CuAl (P3m1, No. 156), at the lattice parameters of AgAl | DFT-LDA | calculated band gap 0.0 eV [expt.: unstrained CuAl (C2/m): band gap 0 eV (metallic, no gap)]
La<sub>4</sub>Mn<sub>3</sub>FeSi<sub>4</sub> (Pmm2, No. 25) | MS2 (remark: doubtful) | net magnetization 0.5 μB/atom
TiNbSi<sub>4</sub> (F222, No. 22), -1.6% [100] uniaxial strain | DFT (PBEsol) | D(E) averaged from about 0.2 eV below to about 0.2 eV above E<sub>F</sub> 0.268 states/eV per atom | E(ε) − E(0) 4.432 meV/atom | uniaxial stress (+ tensile, − compressive) -6.083 GPa
CoPdNi2 (Pmm2), +2.4% biaxial strain in the (010) plane | EAM (force field) | E(ε) − E(0) 11.46 meV/atom | mean in-plane stress σ<sub>∥</sub> (positive = tensile) 5.854 GPa